Simulation summary

Zn8Se7S (F-43m), (110) surface
functional: DFT-r2SCAN
adsorption energy of whole H2 in r2SCAN: -0.06 eV

Ni4PdPt3(112) slab (P4/mmm, No. 123)
functional: DFT-r2SCAN
adsorption energy of whole H2 in r2SCAN: -0.23 eV